DFT results

With rev-vdW-DF2 with spin-orbit coupling, we obtain for the polar AbA BcB configuration of parallel bilayer MoS2 (anion sites in capitals, lowest plane first, at a biaxial strain of -1%) (remark: not checked against measurements) a VBM at Γ relative to the vacuum level above of -5.810 eV, a contribution of layer 1 from the bottom to the valence band maximum of 47 %, a contribution of layer 2 from the bottom to the valence band maximum of 53 %, a conduction-band minimum (CBM) located 0.53 of the way from Γ to K, measured from the upper-surface vacuum level of -4.510 eV, a fraction of the CBM probability density in layer 1 from the bottom of 60 % and a fraction of the CBM probability density in layer 2 from the bottom of 40 %.

Calculations on the polar AbA BcB configuration of parallel bilayer WSe2 (stacking listed bottom to top, anions in uppercase) with optB86b-vdW (remark: not checked against measurements) yield an energy of the valence band top measured from the vacuum level above of -5.222 eV and a CBM energy referenced to the top-surface vacuum level of -3.847 eV.